When the (110) surface of Ba2AuP in Fm-3m (8.3 Å film) is calculated with PET-MAD-S 1.6+D3(BJ) (machine-learned potential), the surface energy is 0.73 J m⁻².
When the point defect Ga_Pb in LiPbBr3 in #11 (1 in 6) is calculated with DFT-PBEsol (remark: doubtful: it relaxed to a cell whose proportions differ from the given one's by over 8%), the total spin moment ms of the cell is 1 Bohr magnetons and the largest local spin magnetic moment μ_spin is 0.353 Bohr magnetons.
We ran DFT-r2SCAN on the (001) surface plane of MgY4Te5 in #87 (9.1 Å film) and found that its surface energy is 0.43 J m⁻².
We ran DFT-r2SCAN on P substituting for O in BaB2GeO6 in R-3 (1 in 24) and found that its computed widest DOS gap near the Fermi level EF is 1.897 eV and its computed energy gap between occupied and unoccupied states is 1.897 eV.